Calculated properties

When orthorhombic Ba₃SrBi₂ [Immm] is calculated with PBE, the lowest ω_opt(Γ) (< 0 if imaginary) is 36.57 cm^-1.
We ran HSEsol on rhombohedral MgCdS₂ [R3m] and found that its calculated band gap is 2.83 eV.
When a sheet of PtS2 is calculated with LAK, the electron affinity is 4.60 eV.
We ran AM05 on the (11-20) surface of CoRhAl [P3m1] (6.7 Å film) and found that its mean density of states in a window of roughly ±0.2 eV centred on EF is 1.124 states/eV per atom, its electron spin polarization in an energy window around EF is -47.30 % and its max. atomic spin moment ms is 1.478 μB.
When a (010)-oriented monoclinic Ni₃P₂Cl₂ surface [C2/m] (6.3 Å film) is calculated with optB88-vdW (remark: doubtful: it includes the strain energy of another functional's geometry), the E_surf is 0.74 J/m^2.
We ran PBE+D3(BJ) on Bi at the Te position (BiTe) in trigonal W₂Se₃Te [P3m1] (1 in 4) and found that its energy of substitution is 1.46 eV.
We ran PBE+D3 on orthorhombic Ge₂As₂O [Cmc2₁] and found that its electron band mass is 0.27 m0.
We ran HSE06 on the (010) surface of In3GaAs2Sb2 [Cm] (6.6 Å film) and found that its calculated minimum direct energy gap is 1.107 eV.
We ran PBE on monoclinic LaYTaNbO₈ [C2] and found that its calculated band gap is 3.64 eV.
When P substituting for Se (site 7 of 7) in Ti4SSe7 [Pm] (1 in 28) is calculated with PET-OMat-S (machine-learned potential) (remark: doubtful: it includes the strain energy of another functional's geometry), the energy of substitution is 0.74 eV.
We ran PBE on Fe2ZnGe [P4/mmm] and found that its mean density of states in a window of roughly ±0.4 eV centred on EF is 1.107 states/eV per atom, its electron spin polarization in an energy window around EF is -55.38 % and its max. atomic spin moment ms is 0.804 μB.
When a (112̄0)-oriented trigonal HgZnSeTe surface [P3m1] (8.6 Å film) is calculated with HSE06, the calculated minimum direct energy gap is 1.922 eV.
We ran SevenNet-0 (machine-learned potential) on rhombohedral LaYAl₂O₆ [R32] (remark: doubtful: the cell and its end members may not have kept one structure) and found that its mixing enthalpy with respect to R3̄c LaAlO₃ and R3̄c YAlO₃ is 11.87 meV per atom.
When Ga at the Zn position (GaZn) (next to 4 S) in tetragonal Zn₅S₄Se [I4̄] (1 in 15) is calculated with r2SCAN, the calculated largest energy gap near the Fermi level is 1.780 eV and the calculated E_gap (HOMO-LUMO) is 0.000 eV.
We ran LDA on a (112̄0)-oriented trigonal CrMoCN surface [P3m1] (4.2 Å film) (remark: doubtful: it includes the strain energy of another functional's geometry) and found that its E_surf is 3.14 J/m^2.
We ran LDA on a (100)-oriented orthorhombic AuSn₂ surface [Pbca] (3.5 Å film) and found that its mean density of states in a window of roughly ±0.2 eV centred on EF is 0.479 states/eV per atom.
When a (100)-oriented monoclinic Sc₄AlN₅ surface [C2/m] (4.5 Å film) is calculated with PBEsol, the mean nearest-neighbour distance is 1.958 Å, the film thickness (nucleus to nucleus) is 2.982 Å and the separation of the closest pair of atoms is 1.884 Å.
When Re at the Os position (ReOs) in cubic SrCaOsH₆ [F4̄3m] (1 in 4) is calculated with LDA, the total magnetic moment per cell is 1 μB and the max. atomic spin moment ms is 0.289 μB.
We ran vdW-DF on Cl at the Se position (ClSe) (next to 3 Nb) in hexagonal MoNbSe₄ [P6̄m2] (25% Cl) (remark: doubtful: the average over energy may be far from the value at the Fermi level itself, and can even change the other way) and found that its mean density of states in a window of roughly ±0.4 eV centred on EF is 0.041 states/eV per atom.
We ran MACE-MPA-0 (machine-learned potential) on Al at the Si position (AlSi) in cubic Ta₆GeSi [Pm3̄] (1 in 4) and found that its energy of substitution is 0.48 eV.
We ran rev-vdW-DF2 on a sheet of ZrSSe [P3m1] (3 layers) (remark: doubtful) and found that its electron affinity is 5.42 eV.
We ran PBE on the (10-10) surface of hcp Hf [P63/mmc] (8.2 Å film) and found that its vacuum work function is 3.86 eV. In experiments on Hf (P63/mmc), the work function is 3.53 eV (thermal work function, thermionic).
When a (112̄0)-oriented L11 PtPd surface (9.8 Å film) is calculated with LDA, the mean density of states in a window of roughly ±0.2 eV centred on EF is 2.052 states/eV per atom.
When LaCu2Ge2 [I4/mmm] is calculated with PBE, the mean density of states in a window of roughly ±0.2 eV centred on EF is 0.287 states/eV per atom.
When orthorhombic LuGaB₄ [Cmmm] is calculated with r2SCAN (remark: doubtful), the mean density of states in a window of roughly ±0.4 eV centred on EF is 0.112 states/eV per atom.
When a neutral O vacancy (site 2 of 3) in Sn3GeO8 [Cmmm] (24-atom cell, from the pure elements) is calculated with SevenNet-0+D3(BJ) (machine-learned potential), the formation energy E_f is 4.16 eV.
When a (112̄0)-oriented rhombohedral ZrNbCN surface [R3m] (4.8 Å film) is calculated with PBEsol, the mean density of states in a window of roughly ±0.2 eV centred on EF is 0.414 states/eV per atom.
We ran HSE06 on a (112̄0)-oriented trigonal MgCdZn₂O₄ surface [P3m1] (8.4 Å film) and found that its calculated band gap is 2.72 eV.
We ran PBEsol on a 2D sheet of Ga₆Se₃TeS₂ and found that its electron affinity is 3.66 eV.
When a neutral W-on-Se antisite in WSSe [P-6m2] (24-atom cell, from the pure elements) is calculated with LDA (remark: doubtful: it includes the strain energy of another functional's geometry), the formation energy E_f is 5.95 eV.
We ran MACE-MPA-0 (machine-learned potential) on a (010)-oriented orthorhombic InAlBi₂ surface [Amm2] (6.0 Å film) and found that its E_surf is 0.11 J/m^2.
When Si at the As position (SiAs) in orthorhombic InAl₃AsPSb₂ [Pmm2] (1 in 4) is calculated with r2SCAN, the lattice parameter a is 4.236 Å, the unit cell dimension b is 8.382 Å, the unit cell dimension c is 6.005 Å, the average nearest-neighbor distance at the 4-coordinate dopant site is 2.477 Å and the change in cell volume per atom is -0.016 %.